DFT results

Calculations on the gas-phase dissociative electron attachment e⁻ + Hf(NMe2)(OH)2 → Hf(NMe2)(OH)⁻ + OH with PBE0-D3(BJ)//ωB97X-D3(BJ) (remark: not checked against measurements) yield an Eth (thermochemical, 0 K) of 5.26 eV.